Computed values

C (space group Fd-3m), substitutional silicon dopant (Si<sub>C</sub>), charge state q = 0 | PBEsol (partly with r2SCAN force constants) + T-matrix (remark: not checked against measurements) | lowest resonant phonon-scattering frequency (sharp or broad, from the scattering phase shifts) 14 THz
zinc-blende SiC, substitutional fluorine on the carbon site (F<sub>C</sub>), q = +2, 1 unpaired spin | PBEsol (partly with r2SCAN force constants) + T-matrix (remark: not checked against measurements; the defect's scattering is probably a little low; a charged defect's resonance can depend on the cell's size; leaves out scattering by the defect's spin or reorientation; from a small supercell, whose images affect the defect strongly; rough, as an atom is too loosely held to be harmonic) | lowest resonant phonon-scattering frequency (sharp or broad, from the scattering phase shifts) 3.0 THz